First-principles data

According to PBEsol on HSE06 geometries, the P(In)–N(P) pair in zinc-blende InP (charge +1, spin 1/2, about C3v symmetry, nucleus: P with 4 In at 2.55 to 2.56 Å, 3.71 Å from the atom with the most spin, mean of 3 alike) (remark: this charge is never the stable one) has a net spin within the atom's Voronoi cell of 0.028 electrons.
At the HSE06 on r2SCAN geometries level, an O atom (bonded to 2 Ga and 1 Zn; 3.02 Å from the defect) at an O vacancy (charge +2; the missing O was bonded to 1 In, 1 Ga and 2 Zn; nearest metals Zn at 1.9 Å, Ga at 2.0 Å, Zn at 2.4 Å, In at 2.5 Å and Ga at 3.2 Å) in amorphous form of InGaZnO4 (remark: such values missed their lab check; a learned potential made the glass) shows a NQCC C_Q for ¹⁷O of 6.44 MHz.
According to optB88-vdW//rev-vdW-DF2, the reaction MoCp(CO)2(NO)* → Mo(cyclo[CCHCHCHCH])(CO)2(NO)* + H* on Mo(110) precovered with 9.1 CO per nm² (1.75 nm² cell) (remark: the same calculation in rev-vdW-DF2 missed its lab check on clean surfaces' barriers; an adsorbed state may be short-lived; the barrier may be too high, as the path starts above the reactants' lowest state; the layer rearranges into a higher form than its reference, and a lower one may exist) has a barrier height from the adsorbed reactant to the transition state of 2.93 eV.
At the rev-vdW-DF2 level, SiH2CH3 adsorbed on Ru/Si-terminated CsCl-type RuSi(110) precovered with 6.2 CO per nm² (0.97 nm² cell) (remark: this method missed its lab check on clean surfaces) shows a ΔEf (vs. CH4(g), SiH4(g), H2(g)) of -0.90 eV and a coverage-induced change in adsorption energy from the clean surface (positive if weaker) of 0.26 eV.
At the DFT-r2SCAN level, SiGe (F-43m) at 6.25% O occupancy of the Ge site (1.5×10²¹ O atoms per cm³) (ordered alloy, periodic array of neutral dopants, at the undoped r2SCAN lattice, site symmetry mm2) (remark: not checked against measurements; the host is distorted throughout the cell) shows an average bond length around O of 2.389 angstrom, a minimum nearest-neighbour distance of O of 1.684 angstrom, a d_max(O–NN) of 3.094 angstrom, an off-site displacement of the oxygen atom of 1.18 angstrom, a mean radius R1 of the replaced atom's first coordination shell in the dopant-free host of 2.402 angstrom and an average relative change in lattice parameter for an unconstrained cell of -0.803 %.
According to DFT-r2SCAN, F on O's site in amorphous In-Ga-Zn oxide (In:Ga:Zn = 2:1:1) (charge +1, as a fluoride ion, with F bonded to Ga at 1.96 Å, Zn at 2.11 Å, In at 2.18 Å) (remark: a learned potential made the glass) has a highest harmonic vibrational frequency of the defect atoms (host fixed) of 395 1/cm and a net charge on that F (Bader partitioning) of -0.79 e.
At the r2SCAN on HSE06 geometries level, the Ir(Si) defect in β-Si3N4 [P63/m] (charge 0, spin 1/2, about Cs symmetry, nucleus: Si with 4 N at 1.71 to 1.72 Å, 3.14 Å from the atom with the most spin) shows a net spin within the atom's Voronoi cell of 0.007 electrons.
According to r2SCAN on r2SCAN+rVV10 geometries, an O atom (in C5CrO5; bonded to C; O-C 1.15 Å) of the adsorbed product of the step Cr(CO)6 → Cr(CO)5* + CO on surface-hydroxylated m-HfO2(-111) (2.3 OH_t and 2.3 OH_br per nm²) (coverage 0.76 per nm²) (remark: the product may have lower forms; less sure, as electrons probably drifted into a level that the hole pulls down) has a net Bader charge of the core-ionized oxygen atom, core-hole charge included of -0.68 e and an adsorbate Bader electron gain in the core-hole state (overstates charge transfer) of 0.15.
At the r2SCAN ΔSCF on r2SCAN+rVV10 geometries level, a surface O atom (bonded to H and Ge, and to In of the adsorbate; 0.1 Å below the adsorbate-free surface's top heavy atom) beside the adsorbed product of the step O-H* + InMe3 → O-InMe2* + CH4 on Ge(100)-(2×1), with one OH and one H on each dimer, and every OH on the same side of the row (coverage 0.78 per nm²) (remark: its lab check passed, but had no case like this; the product may have lower forms) shows an O 1s binding energy (referenced to the vacuum level of the adsorbate-free surface, calibrated to one measured line) of 536.83 eV.
At the r2SCAN+rVV10 level, perovskite (BaTiO3)_8 containing 3 Ba-site La and 3 Ti-site Al (one quasi-random cell, stress-free, space group Cm, pseudocubic axes a ≤ b ≤ c) (remark: not checked against measurements; includes local shifts around the defects) shows a polar displacement parallel to a averaged over titanium sites of 0.008 angstrom, a mean Ti polar displacement ⟨ub⟩ of 0.005 angstrom and a mean polar off-centring of titanium along the c axis of 0.005 angstrom.
At the DFT-HSE06 level, the Mo(Si) defect in 4H-SiC [P63mc] (4H polytype, charge -1, spin 3/2, on the quasi-cubic site of Si, about Cs symmetry, nucleus: Si with 4 C at 1.84 to 1.90 Å, 3.09 Å from the atom with the most spin, mean of 2 alike) (remark: the isotropic part lacks core polarization) shows a ²⁹Si HFC Axx (principal value of smallest magnitude) of -20.2 MHz, an intermediate-magnitude principal value of the ²⁹Si hyperfine tensor of -21.4 MHz and a largest-magnitude principal component of A(²⁹Si) of -23.1 MHz.
According to DFT-r2SCAN, a V_O–2H complex near the HfO2/Si(001) interface (1.1 Å into the amorphous HfO2 from interface 1, the upper (001) face of Si against HfO2) (remark: one site in one model; not checked against measurements) has a binding energy (positive if bound) relative to 2 separate atoms of interstitial H 6.9 Å into the amorphous HfO2 (Fermi level at the VBM of Si) of 0.57 eV, a binding energy (positive if bound) relative to 2 separate atoms of interstitial H 6.9 Å into the amorphous HfO2 (Fermi level at mid-gap of Si) of 0.57 eV and a binding energy (positive if bound) relative to 2 separate atoms of interstitial H 6.9 Å into the amorphous HfO2 (Fermi level at the CBM of Si) of 0.78 eV.
At the ωB97M-V/SMD//B3LYP-D4 with 12 explicit outer waters level, [Ce(C3H6NO3)(H2O)6]2+ (solvent: water) (capped square antiprismatic, doublet, ligand bound by 1 alcohol OH, 1 amine N and 1 carboxyl O, protonated at coordinated alcohol O; ligand, in any protonation state: L-serinate) shows a combined IAO charge of all outer-sphere H2O molecules of 0.43 e.
According to optB86b-vdW on r2SCAN geometries, Sb migration by the vacancy mechanism in Nb2N [P-31m] (on Nb's site, paired with a vacancy of Nb, rich limits set by the pure elements or spontaneous vacancies, ignoring other compounds) (remark: the same calculation in r2SCAN missed its lab check; diffusion in real samples may be far faster) has an activation energy for diffusion including vacancy formation in the niobium-rich limit of 5.65 eV and an activation energy for diffusion including vacancy formation in the nitrogen-rich limit of 4.07 eV.
According to B3LYP-D4/C-PCM, Si–Si bond breaking by F⁻ attack on SiH(SiH3)2-SiH3 in water (cluster model for Si) (3 further explicit waters, etchant at 1 mol/L, associative path) (remark: this method missed its lab check) has a free-energy increase ΔG at 25 °C between the two states identified by ωB97M-V as setting the barrier of 131.2 kJ/mol.
At the G0W0@ωB97X-D3(BJ)//ωB97X-D3(BJ) level, gaseous ZrCl3(OAc) (name: (acetato)trichlorozirconium) (remark: not checked against measurements) shows a BE of occupied level 1 (levels counted from the highest, degeneracies grouped) of 11.6 eV, a BE of occupied level 2 (levels counted from the highest, degeneracies grouped) of 12.0 eV, a BE of occupied level 3 (levels counted from the highest, degeneracies grouped) of 12.1 eV, a BE of occupied level 4 (levels counted from the highest, degeneracies grouped) of 12.3 eV, a BE of occupied level 5 (levels counted from the highest, degeneracies grouped) of 12.4 eV and a BE of occupied level 6 (levels counted from the highest, degeneracies grouped) of 12.8 eV.
At the r2SCAN+rVV10//rev-vdW-DF2 level, CH3CNCH adsorbed on Co/Si-terminated CoSi2(110) (remark: the same calculation in rev-vdW-DF2 missed its lab check) shows a ΔEf (vs. CH4(g), NH3(g), H2(g)) of 3.45 eV.
According to DFT-r2SCAN, GaAlAs2 (P-4m2) with S on 6.25% of the As sites (1.4×10²¹ cm⁻³) (ordered alloy, periodic array of neutral dopants, at the undoped r2SCAN lattice, no spin-orbit coupling) (remark: the same calculation in HSE06 missed its lab check; the sampled k-points may miss some valleys) has a shift of the absorption edge to higher energy in the dopant-free host with the same number of extra electrons in jellium of 0.495 eV, an optical mass of the pristine host at the same free-electron density with compensating jellium of 0.365 m₀ and an unscreened ωp of the jellium-compensated pristine host at equal electron concentration of 2.27 eV.
According to DD-PBE0 on HSE06 geometries, the N(O)–Ge(La) pair in hexagonal La2O3 (charge +1, spin 1/2, on the O site with 4 La at a mean 2.39 Å, about C1 symmetry, nucleus: La with 6 O at 2.33 to 2.64 Å and 1 N at 3.26 Å, 3.26 Å from the atom with the most spin) (remark: this charge is never the stable one) has a net spin within the atom's Voronoi cell of 0.000 electrons.
According to rev-vdW-DF2 on r2SCAN+rVV10 geometries, one H2 molecule in amorphous Y2Si2O7 network (at one cell's lowest site, centred 2.49 Å from the nearest atom of the undisturbed glass, closest contact H to O 2.18 Å) (remark: not checked against measurements; a learned potential made the glass) has an incorporation energy relative to the isolated gas species (negative if bound) of -0.05 eV.
At the DFT-HSE06 level, the H(Sb) defect in Al2SbAs [P-4m2] (an ordered alloy) shows a dNN(H–Al) at q = +2 of 1.89 angstrom, a H off-site displacement, q = +2 of 1.22 angstrom, a dNN(H–Al) at q = 0 of 1.86 angstrom and a H off-site displacement, q = 0 of 1.41 angstrom.
At the DFT-r2SCAN level, a Ga atom (bonded to 4 O; 3.47 Å from the defect) at an O vacancy holding two H (charge +2; as one H on metal and a hydroxyl; the missing O was bonded to 1 Ga and 2 Zn; nearest metals Ga at 1.9 Å, Zn at 2.0 Å, Zn at 2.5 Å, Ga at 3.3 Å and Zn at 3.4 Å) in amorphous oxide with a metal composition of In:Ga:Zn = 1:1:2 (remark: such values missed their lab check; a learned potential made the glass) shows a ⁷¹Ga quadrupole coupling C_Q (eQV_zz/h) of -14.6 MHz and an asymmetry parameter η of the electric field gradient tensor of 0.36.
At the r2SCAN+rVV10 level, HfO2 (polar orthorhombic, No. 29) doped with Al and V on 3.12% and 3.12% of the cation sites respectively (stress-free, one quasi-random Hf30AlVO64 cell, uniform polarization reversal with oxygen crossing the cation planes, through Pbcm) shows a volume per cation at the transition state of 31.99 Å³ and a computed E_gap (at the transition state) of 1.91 eV.
At the HSE06-D3(BJ)//r2SCAN+rVV10 level, the reaction O-BBr2* + H2O → O-BBr(OH)* + HBr (co-reactant's ligand exchange; following O-H* + BBr3 → O-BBr2* + HBr; the grafted B is bonded to one O of the surface) on α-cristobalite SiO2(101) with a single-silanol density of 4.9 nm⁻² (1.63 nm² cell) (remark: not checked against measurements) shows an adsorption energy E_ads of the reactant (negative = exothermic) of -1.14 eV, a reaction energy with reactants and products at infinite separation of -0.52 eV, a reaction energy at the best site found, after byproduct desorption and relative to the separated reactants of -0.70 eV, a pre-desorption reaction energy E_rxn (vs. separated reactants) of -0.95 eV and a desorption energy E_des of the gaseous product of 0.43 eV.